First-principles data

formula & theory & distance to the nearest W atom (at the easiest hop's saddle) [Å] & height above the clean surface's outermost atom (at the easiest hop's saddle) [Å] & Bader charge (at the easiest hop's saddle) [e] & magnitude of its Hirshfeld spin moment (at the easiest hop's saddle) [μB] \\
\hline
isolated Au adatom on W(110) under 1.5% biaxial compressive strain & r²SCAN+rVV10 & 2.62 & 2.24 & -0.48 & 0.00 \\